Computed values

We ran DFT (PBEsol) on an isolated Mg adatom on Pt(111) (adsorbed without reacting with the surface) (remark: the same calculation in r2SCAN+rVV10 missed its lab check) and found that its adsorption energy relative to the isolated gas-phase atom (positive = exothermic) is 3.26 eV. We ran DFT (PBEsol) on Mg/β-Mo2N(001) (single adatom, clean surface) (adsorbed without reacting with the surface) (remark: the same calculation in r2SCAN+rVV10 missed its lab check) and found that its adsorption energy relative to the isolated gas-phase atom (positive = exothermic) is 1.84 eV. We ran DFT (PBEsol) on one Zn adatom on bare c-TaN(100) (distorted) (adsorbed without reacting with the surface) (remark: the same calculation in r2SCAN+rVV10 missed its lab check; a soft, vacancy-free slab, unlike the real crystal) and found that its adsorption energy relative to the isolated gas-phase atom (positive = exothermic) is 0.69 eV. We ran HSE06+D3(BJ)//r2SCAN+rVV10 on a single In adatom on β-Si3N4(10-10) with 4.5 NH2 and 4.5 NH per nm² (adsorbed without reacting with the surface) (remark: the same calculation in r2SCAN+rVV10 missed its lab check) and found that its adsorption energy relative to the isolated gas-phase atom (positive = exothermic) is 1.06 eV. We ran rev-vdW-DF2 on the Mn adatom on single-layer 1T-HfS2 (adsorbed without reacting with the surface) (remark: the same calculation in r2SCAN+rVV10 missed its lab check) and found that its adsorption energy relative to the isolated gas-phase atom (positive = exothermic) is 2.67 eV. When a single Mg adatom on bare wurtzite ZnO(10-10) (unreacted with the surface) is calculated with r2SCAN+rVV10 (remark: this method missed its lab check; rests on an intact structure that is metastable against reacting with the surface), the adsorption energy relative to the isolated gas-phase atom (positive = exothermic) is 2.04 eV. When a Nb monomer on bare GaN(10-10) (adsorbed without reacting with the surface) is calculated with DFT (PBEsol) (remark: the same calculation in r2SCAN+rVV10 missed its lab check; the intact adatom is only metastable; the program warned about an electronic state), the adsorption energy relative to the isolated gas-phase atom (positive = exothermic) is 5.44 eV. We ran RPBE on an isolated Nb adatom on H-covered Ru(0001) (1 ML H, fcc sites) (adsorbed without reacting with the surface) (remark: the same calculation in r2SCAN+rVV10 missed its lab check; rests on an intact structure that is metastable against reacting with the surface) and found that its adsorption energy relative to the isolated gas-phase atom (positive = exothermic) is 4.75 eV.